Computed values

* Ta7Cr (Cmmm, orthorhombic): PBEsol lowest optical phonon frequency at Γ (imaginary shown as negative) 90.71 cm-1
* Cd3HgTe4 (R3m, rhombohedral), uniaxially strained by +2.25% along [1-100]: PBEsol (remark: doubtful: differences from other cells or methods may come from unequal k-meshes, smearings or other settings) lowest optical phonon frequency at Γ (imaginary shown as negative) 19.82 cm-1
* LaIrZn (P-6m2), +2.4% uniaxial strain along [1-100], other dimensions held: PET-MAD-S 1.6 (machine-learned potential) lowest optical phonon frequency at Γ (imaginary shown as negative) 55.97 cm-1
* GePTe3 (R-3, rhombohedral), -3% biaxial strain parallel to (0001): rVV10 lowest optical phonon frequency at Γ (imaginary shown as negative) 25.44 cm-1
* Cu3O (P6322), on the lattice of Cu3N: MACE-MPA-0 (machine-learned potential) lowest optical phonon frequency at Γ (imaginary shown as negative) 76.51 cm-1
* TaPd2 (Immm, orthorhombic), +2.4% biaxial strain parallel to (001): r²SCAN lowest optical phonon frequency at Γ (imaginary shown as negative) 106.0 cm-1
* WGe2 (P6222, hexagonal): PBEsol lowest optical phonon frequency at Γ (imaginary shown as negative) 111.5 cm-1
* CdZnIn4O8 (R3m, rhombohedral), +0.8% biaxial strain parallel to (0001): PBEsol lowest optical phonon frequency at Γ (imaginary shown as negative) 75.22 cm-1
* RbY2TlSe4 (P-6m2, hexagonal): PBEsol lowest optical phonon frequency at Γ (imaginary shown as negative) 37.99 cm-1, mean clamped-ion dielectric constant 6.871, direction-averaged lattice contribution to the thermal conductivity at 300 K 1.545 W/m·K, phonon thermal conductivity perpendicular to the c-axis at 300 K 1.929 W/m·K, c-axis κ_lat at 300 K 0.776 W/m·K, isotopically pure lattice thermal conductivity κ_pure at 300 K, averaged over x, y and z 1.553 W/m·K
* HgHBr (P1): HSE06+D3(BJ) lowest optical phonon frequency at Γ (imaginary shown as negative) -31.28 cm-1
* ThSi2-type YSi2 (I41/amd, tetragonal): PET-OMat-S (machine-learned potential) lowest optical phonon frequency at Γ (imaginary shown as negative) 96.07 cm-1
* Ni3C (R-3c), +2% uniaxial strain along [11-20]: MACE-MPA-0 (machine-learned potential) lowest optical phonon frequency at Γ (imaginary shown as negative) 113.3 cm-1
* GaAl3N4 (C2/m, monoclinic), under an applied pressure of 4 GPa: r²SCAN lowest optical phonon frequency at Γ (imaginary shown as negative) 207.6 cm-1, direction-averaged lattice contribution to the thermal conductivity at 300 K 30.37 W/m·K, isotopically pure lattice thermal conductivity κ_pure at 300 K, averaged over x, y and z 30.63 W/m·K
* L12 ZrRh3 (Pm-3m, cubic): r²SCAN lowest optical phonon frequency at Γ (imaginary shown as negative) 153.0 cm-1, electron-phonon coupling strength λ 0.426, electron mean free path λ (300 K) 7.309 nm
* Ge5SiN8 (F-43m, cubic), -0.75% biaxial strain parallel to (111): PBEsol lowest optical phonon frequency at Γ (imaginary shown as negative) 145.3 cm-1, direction-averaged lattice contribution to the thermal conductivity at 300 K 50.55 W/m·K, phonon thermal conductivity perpendicular to the c-axis at 300 K 50.39 W/m·K, c-axis κ_lat at 300 K 50.87 W/m·K, isotopically pure lattice thermal conductivity κ_pure at 300 K, averaged over x, y and z 53.56 W/m·K
* AgGaGe5 (P4/mmm): MACE-MPA-0 (machine-learned potential) lowest optical phonon frequency at Γ (imaginary shown as negative) -46.90 cm-1
* MgZrN2 (R-3m, rhombohedral): r²SCAN lowest optical phonon frequency at Γ (imaginary shown as negative) 164.7 cm-1, direction-averaged lattice contribution to the thermal conductivity at 300 K 16.83 W/m·K, phonon thermal conductivity perpendicular to the c-axis at 300 K 19.36 W/m·K, c-axis κ_lat at 300 K 11.77 W/m·K, isotopically pure lattice thermal conductivity κ_pure at 300 K, averaged over x, y and z 17.42 W/m·K
* CrB-type NbB (Cmcm, orthorhombic), +3% biaxial strain parallel to (010): HSE06 lowest optical phonon frequency at Γ (imaginary shown as negative) 194.8 cm-1
* Fe2Pt3Ni (C2/m, monoclinic): r²SCAN lowest optical phonon frequency at Γ (imaginary shown as negative) 89.41 cm-1
* HgZn3Te4 (R3m, rhombohedral): LDA lowest optical phonon frequency at Γ (imaginary shown as negative) 22.94 cm-1
* Ca3LaAl8 (P3m1): PBEsol lowest optical phonon frequency at Γ (imaginary shown as negative) 106.0 cm-1, phonon-induced electrical resistivity parallel to the basal plane at 300 K 32.60 micro-ohm cm, phonon-limited resistivity along the c axis at 300 K 33.19 micro-ohm cm, electron-phonon coupling strength λ 0.394, electron mean free path λ (300 K) 6.176 nm
* Ba2CuO3 (Immm, orthorhombic), uniaxially strained by -1% along [001]: r²SCAN lowest optical phonon frequency at Γ (imaginary shown as negative) 89.30 cm-1
* L11 PtCu, under an applied pressure of 3 GPa: rev-vdW-DF2 lowest optical phonon frequency at Γ (imaginary shown as negative) 111.4 cm-1
* RuCuAl6 (Fm-3m, cubic): HSE03 lowest optical phonon frequency at Γ (imaginary shown as negative) 103.7 cm-1